First-principles data

Crystal; Space group; System; Method; Remark; Result
trigonal Al₄Se₃S; No. 156; -; PBE+D3(BJ); -; "theoretical density 3.297 g/cc; mean NN distance 2.418 Å; unit-cell parameter a 3.684 Å; lattice constant c 32.30 Å; Al-site bond length averaged over the 4 nearest neighbours 2.454 Å"
Th2CeO6; Immm; -0.8% uniaxial strain along [001]; r2SCAN+D4; -; V/N 14.1 Å^3/atom
monoclinic Sn₃GeSi₂N₈; No. 6; under biaxial strain of +1.5% in the (100) plane; revPBE+D3(BJ); -; electron band mass 0.23 m_0
AuCu I; -; -; LDA; doubtful; average Fermi velocity 10.79 10⁵ m/s